Simulation summary

With r2SCAN+rVV10, we obtain for CaBi₂Te₄ (space group R3̄m, rhombohedral) a density of 6.59 g/cm³ and a cohesive energy of 3.19 eV/atom.